Computed values

silver hydrogen fluoride (I4/mcm), Cd on the Ag site; the study of a defect (r²SCAN, against HSE06's band edges); E_form (mid-gap Fermi level, growth conditions favoring the defect) 0.37 eV
SnPd6Si2 (P-6); r2SCAN; modulus of rigidity (G) 50 GPa; tensile modulus 137 GPa
Ga5Hf14Sc2C10Br (P-6m2); r2SCAN; particle elongation (Gibbs–Wulff construction) 1
CsKAgPO4 (Pnma); HSE06; calculated smallest direct band-gap energy E_g,dir 3.96 eV
B1 cadmium(II) sulfide(311) slab; r²SCAN+rVV10; surface energy σ 0.71 J m⁻²
sodium gallate (R-3m); r²SCAN+rVV10; total magnetic moment per atom 0.00 μ_B/atom
PbThI6 (P-31c); r2SCAN; clamped-ion permittivity ε_∞ computed with the r2SCAN functional 4.51
ThCa2O3 (P63/mmc); r2SCAN; density ρ 6.62 g/cc; energy relative to competing phases 200 meV per atom; E_coh per atom 6.10 eV per atom; DOS at the Fermi level 0.12 per eV per atom
Zn7CdSe8 (F-43m); HSE06; total magnetic moment per atom 0.00 μ_B/atom
Zr3C2Te (P-3m1); a learned potential, on slabs that it relaxed and DFT didn't; average surface energy of the equilibrium crystal shape from slabs relaxed with a machine-learned potential rather than DFT 1.34 J m⁻²; percentage area of the dominant form in the equilibrium habit, from slabs optimised with a machine-learned interatomic potential and not DFT 58 %; Wulff shape flatness (MLIP-relaxed slabs, no DFT relaxation) 1.73; elongation of the Wulff construction from slabs optimized with a machine learning interatomic potential but not with DFT 1; Wulff shape sphericity (MLIP-relaxed slabs, no DFT relaxation) 0.83
ThAuN(001) slab (P4/nmm); r2SCAN; ionization energy 5.00 eV
Al3W4B4 (Immm), neutral Al vacancy; r2SCAN; vacancy-induced change in total magnetic moment 0.00 μ_B